B1 MgO, C_O, charge +1, spin 3/2, about Oh symmetry, nucleus: C with 6 Mg at 2.25 Å, part of the defect and with the most spin
functional: r2SCAN on HSE06 geometries
net spin within the atom's Voronoi cell: 2.178 electrons

bixbyite In2O3 (space group Ia-3, #206), Cu_In, charge 0, spin 1, on the In site with 6 O at a mean 2.18 Å, about S6 symmetry, nucleus: Cu with 6 O at 2.05 to 2.06 Å, part of the defect and with the most spin
functional: PBEsol on HSE06 geometries
net spin within the atom's Voronoi cell: 0.868 electrons

4H-SiC (space group P6_3mc, #186), nearest-neighbor B_C–B_C pair, 4H polytype, charge -1, spin 1/2, on the quasi-cubic site of C and the quasi-cubic site of C, about Cs symmetry, nucleus: Si with 3 C at 1.89 to 1.90 Å and 1 B at 1.92 Å, 1.92 Å from the atom with the most spin, mean of 2 alike
functional: r2SCAN on HSE06 geometries
net spin within the atom's Voronoi cell: 0.001 electrons

c-Si, Si_i, charge -1, spin 1/2, about C2v symmetry, nucleus: Si with 5 Si at 2.35 to 2.46 Å, 2.46 Å from the atom with the most spin, mean of 2 alike
functional: HSE06
remark: probably depends on the cell's size; sensitive to the k-mesh
net spin within the atom's Voronoi cell: 0.021 electrons
s-projected spin magnetization within the atom's PAW sphere: -0.003 electrons
site-projected net spin of p character (PAW sphere): -0.007 electrons
integrated d spin density inside the atomic PAW sphere: 0.009 electrons

zircon-type HfSiO4, P_Si, charge -2, spin 1/2, about C1 symmetry, nucleus: Hf with 8 O at 2.03 to 2.29 Å, 3.47 Å from the atom with the most spin
functional: PBEsol on HSE06 geometries
remark: this charge is never the stable one
net spin within the atom's Voronoi cell: 0.008 electrons

monoclinic HfO2 (space group P2_1/c, #14), V_Hf, charge -1, spin 1/2, about C1 symmetry, nucleus: Hf with 7 O at 2.05 to 2.24 Å, 5.77 Å from the atom with the most spin
functional: HSE06
remark: the state is in doubt
net spin within the atom's Voronoi cell: 0.000 electrons

A-type La2O3, nearest-neighbor N_O–V_La pair, charge +1, spin 1/2, on the O site with 4 La at a mean 2.39 Å, about C1 symmetry, nucleus: La with 7 O at 2.36 to 2.67 Å, 3.93 Å from the atom with the most spin
functional: PBEsol on HSE06 geometries
net spin within the atom's Voronoi cell: 0.009 electrons

HfZrO4 (space group Pc), La on Zr's site, polar orthorhombic phase, Hf and Zr in alternate (001) planes, charge +1, spin 1, about C1 symmetry, nucleus: Hf with 7 O at 2.02 to 2.31 Å, 5.14 Å from the atom with the most spin
functional: PBEsol on HSE06 geometries
remark: a lower, rearranged state exists; the defect's images may have set the spin's place
net spin within the atom's Voronoi cell: -0.007 electrons

zinc-blende GaAs (space group F-43m), vacancy of Ga, charge -1, spin 1, about C3v symmetry, nucleus: Ga with 4 As at 2.43 to 2.48 Å, 4.58 Å from the atom with the most spin, mean of 3 alike
functional: r2SCAN on HSE06 geometries
remark: probably depends on the cell's size
net spin within the atom's Voronoi cell: 0.007 electrons

β-Si3N4, nearest-neighbor Mg_Si–V_N pair, charge 0, spin 1/2, on the N site with 3 Si at a mean 1.73 Å, about Cs symmetry, nucleus: Si with 3 N at 1.69 Å, 3.42 Å from the atom with the most spin
functional: r2SCAN on HSE06 geometries
remark: this charge is never the stable one
net spin within the atom's Voronoi cell: 0.245 electrons

Si2N2O (space group Cmc2_1, #36), nearest-neighbor P_Si–H_i pair, charge -1, spin 1/2, about C1 symmetry, nucleus: P with 1 O at 1.63 Å and 1 N at 1.76 Å, part of the defect and with the most spin
functional: r2SCAN on HSE06 geometries
remark: this charge is never the stable one
net spin within the atom's Voronoi cell: 0.668 electrons

monoclinic ZrO2 (space group P2_1/c, #14), nearest-neighbor V_O–V_O pair, charge +1, spin 1/2, on the O site with 4 Zr at a mean 2.21 Å and the O site with 3 Zr at a mean 2.09 Å, about C1 symmetry, nucleus: Zr with 5 O at 2.03 to 2.23 Å, 3.47 Å from the atom with the most spin
functional: DD-PBE0 on HSE06 geometries
net spin within the atom's Voronoi cell: 0.211 electrons

quartz (SiO2) (space group P3_221, #154), nearest-neighbor Al_Si–F_i pair, charge -1, spin 1/2, about C1 symmetry, nucleus: F with 1 Si at 1.75 Å and 1 O at 1.99 Å, part of the defect, 1.99 Å from the atom with the most spin
functional: PBEsol on HSE06 geometries
net spin within the atom's Voronoi cell: 0.277 electrons

zinc-blende Si0.5Ge0.5, nearest-neighbor V_Ge–V_Si pair, an ordered alloy, charge -3, spin 1/2, about C1 symmetry, nucleus: Si with 3 Ge at 2.41 to 2.51 Å, 5.55 Å from the atom with the most spin
functional: PBEsol on HSE06 geometries
remark: sensitive to the k-mesh
net spin within the atom's Voronoi cell: 0.013 electrons

zinc-blende InP, V_In, charge -2, spin 1/2, about C3v symmetry, nucleus: In with 4 P at 2.51 to 2.59 Å, 4.9 Å from the atom with the most spin, mean of 6 alike
functional: PBEsol on HSE06 geometries
net spin within the atom's Voronoi cell: 0.000 electrons

monoclinic InGaZnO$_{4}$ (space group P2/m, monoclinic), technetium-on-gallium substitution, Ga and Zn ordered in rows, charge +3, spin 1/2, about Cs symmetry, nucleus: Tc with 5 O at 1.76 to 2.11 Å, part of the defect and with the most spin
functional: PBEsol on HSE06 geometries
net spin within the atom's Voronoi cell: 0.635 electrons

zincite (ZnO), nearest-neighbor Si_Zn–V_Zn pair, charge +1, spin 1/2, about C1 symmetry, nucleus: Zn with 4 O at 1.97 to 1.98 Å, 3.56 Å from the atom with the most spin
functional: DD-PBE0 on HSE06 geometries
net spin within the atom's Voronoi cell: -0.001 electrons

wurtzite AlN (space group P6_3mc, #186), Si_N, charge +2, spin 3/2, about C3v symmetry, nucleus: Al with 4 N at 1.85 to 1.94 Å and 1 Al at 2.61 Å, 4.6 Å from the atom with the most spin, mean of 3 alike
functional: HSE06
net spin within the atom's Voronoi cell: 0.009 electrons
s-projected spin magnetization within the atom's PAW sphere: 0.001 electrons
site-projected net spin of p character (PAW sphere): 0.004 electrons
integrated d spin density inside the atomic PAW sphere: 0.002 electrons

rutile TiO2 (space group P4_2/mnm, #136), V_O, charge +1, spin 1/2, about Cs symmetry, nucleus: Ti with 5 O at 1.75 to 1.98 Å, 2.84 Å from the atom with the most spin
functional: r2SCAN on HSE06 geometries
remark: the defect's images may have set the spin's place; its structure isn't quite that of the measured centre
net spin within the atom's Voronoi cell: 0.075 electrons